Computed values

At the hybrid DFT (HSE06) level, the fluorine-on-oxygen substitutional defect in amorphous indium-gallium-zinc oxide (In:Ga:Zn molar ratio of 1:1:2) (remark: a learned potential made the glass; not checked against measurements; some of its traps are shallow in r2SCAN, and may ionise in a larger cell) shows a standard deviation over sites of the transition level (+1/-1) of 0.31 eV.
According to DFT (r2SCAN), O incorporated interstitially at the interface of a commensurate heterostructure of tetragonal MoSi₂(110) and Ta-terminated WC-type TaN(0001) (1 solute per 0.71 nm², 4:9 surface unit cell match, twist angle 0.1°, TaN strain 2.8% and 2.5%) (remark: not checked against measurements; an idealized interface, with no sites tried inside the TaN; the host has moments that may be an artifact; the conductor would break within itself first) has a free-surface segregation energy from an interstitial site in bulk MoSi2 (negative if bound) (solute on the MoSi2 fracture surface) of -4.77 eV.
According to ωB97M-V/SMD//B3LYP-D4, the second transition state in the aqueous cleavage of the Si-O bond of Si(OSiH3)(OH)2-OSiH3 (a cluster model of SiO2) by acetic acid (3 further explicit waters, etchant at 1 mol/L, associative path; at this point: H transfer) has a Si-O Wiberg bond order (bond to the leaving group) of 0.46, an intrinsic atomic orbital charge on the central Si of 1.87 e and an intrinsic atomic orbital charge on the leaving O of -0.90 e.
According to transition-state theory on rev-vdW-DF2//r2SCAN+rVV10, MoF6 adsorbed on a full inhibitor layer of acetic acid (bound by AcOH + OH* → C2H3O2* + H2O; 3.4 per nm²) on non-crystalline SiO₂ with 4.1 surface OH groups per square nanometer (A = 1.45 nm², P = 10 Pa) (remark: not checked against measurements; one patch of a glass that a learned potential made; the slab has a lower form; with estimated vibrations) has a log10 of the equilibrium fractional coverage by the intact molecule, ignoring reactions (400 °C) of -13.1.
At the DFT (r2SCAN) level, an In atom (with a share of the trapped electrons; neighbours O at 2.05, 2.12 and 2.16 Å; nearest metal Ga at 2.69 Å; 1.92 Å from the defect) at an O vacancy (charge 0; the missing O was bonded to 1 In, 1 Ga and 1 Zn; nearest metals Ga at 1.5 Å, In at 1.9 Å, Zn at 2.5 Å, Ga at 3.4 Å and Zn at 3.5 Å) in amorphous phase of In-Ga-Zn-O with 2:1:1 cation stoichiometry (remark: not checked against measurements; a learned potential made the glass; with the core hole its sign may differ) shows an initial-state In 1s binding-energy shift (relative to its element's mean in the defect-free film) of 0.14 eV and an initial-state In 1s binding-energy shift (relative to the same atom without the defect) of 0.37 eV.
According to PBEsol ΔSCF on r2SCAN+rVV10 geometries, a C atom (bonded to 3 H and C; one of 3 alike) of gaseous triethylphosphine (PEt3) (isolated molecule) has a core-level C 1s binding energy (from the vacuum level, calibrated to one measured line) of 290.50 eV and a core-level C 1s binding-energy shift (relative to C bonded to 4 H in gaseous CH4) of -0.34 eV.
At the B3LYP-D4/C-PCM level, the first intermediate in the aqueous cleavage of the Si-Si bond of Si(OH)3-SiH3 (a cluster model of silicon) by F⁻ (2 further explicit waters, etchant at 1 mol/L, associative path; at this point: adduct) shows a Si-Si distance (bond to the leaving group) of 2.354 Å, a Si-F distance (new bond) of 1.797 Å and an angle between the new bond and the bond to the leaving group of 85 degrees.
At the ωB97M-V//ωB97X-D3(BJ) level, the gas-phase dissociative electron attachment e⁻ + Mo(iPr)F5 → Mo(iPr)F4 + F⁻ (remark: not checked against measurements) shows a thermochemical threshold energy at 0 K of -0.08 eV.
At the RPBE//rev-vdW-DF2 level, the surface reaction Ru(CH₂CHCH₂)* + H* = Ru* + CH₃CHCH₂* on the (0001) facet of Ru (remark: the saddle is only one stage's, and another may be higher; DFT didn't follow the whole path) shows an activation barrier from the separately adsorbed reactants of 1.53 eV.
According to DFT-PBEsol, the band of the Ge-O stretch of OH bonded to Ge (4 modes per cell) on (OH + H)/Ge(100)-(2×1) with one pair on every dimer and all pairs oriented alike along the row (1.3 nm² surface cell) (remark: not checked against measurements; rough, from few k-points) has an infrared intensity (per cell, summed over both in-plane directions) of 120 km/mol.
At the ωB97X-D3(BJ) level, the gas-phase reaction MoO2Br2 + HOSiH2OSiH2OH → MoO2(OSiH2OSiH2OH)Br + HBr (second reactant: a molecular model of a pair of neighbouring silanols; surface modeled: silica) (remark: another of the model's groups binds in the highest saddle, which may lie too low) shows an activation entropy at 298 K and 1 bar (from separated reactants, singlet path) of -212.1 J/(mol K) and a zero-point contribution to the activation enthalpy (from separated reactants, singlet path) of -8.0 kJ/mol.
According to DD-r2SCAN, the Sb-vacancy pair (Sb_{Si}–V_{Ge}) in zinc-blende Si₀.₅Ge₀.₅ (alloy with ordered site occupancy, spin-only moment 0 μ_B at charge state -1, 1 μ_B at charge state -2) (remark: it has rearranged away from the named sites; the same atoms are lower as another defect) has a mass-weighted displacement ΔQ between the charge states (-1/-2) of 9.24 amu^½ Å and a largest displacement of an atom between the charge states (-1/-2) of 0.64 Å.